Calculated properties

Rh3Ga (100) in I4/mmm, tetragonal (3.8 Å thick layer) was studied in r²SCAN, where its WF equals 4.90 eV.

Within r²SCAN, Pd5Zn2Al (100) in I4/mmm, tetragonal (6.0 Å thick layer) (remark: doubtful) is found to have a density of states within about 0.2 eV of the Fermi energy of 0.392 states/eV per atom.

Within G0W0+BSE, MgAl2S4 in I-42m, tetragonal is found to have a 589 nm refractive index with excitonic contributions included of 2.157.

Within HSE06, neutral Te on the Zn site (site 7 of 7) in Zn7S2Te5 in R3m, rhombohedral (simulation box of 42 atoms) is found to have a calculated maximum bandgap in the neighbourhood of the Fermi energy of 1.250 eV and a calculated occupied-unoccupied gap of 1.250 eV.